Computed values

At the r2SCAN+rVV10 level, Pb on the Sn site in orthorhombic SnSi$_{4}$ (Imm2, orthorhombic) (1-in-10 replacement) shows a substitution energy of 0.68 eV.

At the HSE06 level, Ru on the Ir site in cubic Ir$_{3}$In$_{7}$ (Im-3m, cubic) (1-in-12 replacement) shows a theoretical gap between filled and empty levels of 0.000 eV.

At the PBEsol+DMFT level, monoclinic Ti$_{2}$SnPtSe$_{8}$ (C2/m, monoclinic) shows a theoretical band gap of 0.21 eV.

According to PBEsol+DMFT, cubic V$_{6}$GaNi (Pm-3, cubic) has a largest lasting moment of a d shell in the paramagnet of 0.403 μB, a largest instantaneous moment of a d shell of 1.925 μB and a mass enhancement of the quasiparticles of 1.436.

At the HSE06 level, Ruddlesden-Popper Sr$_{3}$Fe$_{2}$O$_{6}$(101) surface (11.2 Å thick) (remark: not the ground state) shows a largest spin moment on one atom of 4.006 μB.

According to r2SCAN, a neutral Cu interstitial in SrSbAsO6 (P312) (27-atom cell, from the pure elements) has a formation energy of 3.25 eV.

At the r2SCAN level, Cr substituting for Sn in Cu2HgSnTe4 (I-42m) (1 in 4) shows a lattice constant a of 6.232 Å, a lattice constant c of 12.26 Å, a mean distance from the doped site to its 4 nearest neighbours of 2.638 Å and a change in volume per atom of -1.750 %.

At the PET-OMAD-S (machine-learned potential) level, Au2CuSn4 (C2/m) shows a volume of 22.1 Å³/atom.

At the PBEsol level, the (11-20) surface of Fe4Ni3 (R3m) (3.7 Å film) shows a theoretical band gap of 0.00 eV.

According to MACE-MPA-0 (machine-learned potential), rhombohedral Rb$_{2}$MnHgCl$_{6}$ (R-3, rhombohedral) (remark: not the ground state) has a formation energy of -1.43 eV/atom.

At the r2SCAN level, the (110) surface of CdSnO2 (P21/m) (8.3 Å film) shows a mean distance to the nearest neighbour of 2.099 Å, a distance between the film's outermost nuclei of 7.090 Å and a shortest distance between two atoms of 2.038 Å.

At the r2SCAN level, the neutral S vacancy in orthorhombic MgCdSTe (I2$_{1}$2$_{1}$2$_{1}$, orthorhombic) (32-site supercell, all Δμ = 0 relative to the elemental phases) shows a formation energy of 3.49 eV.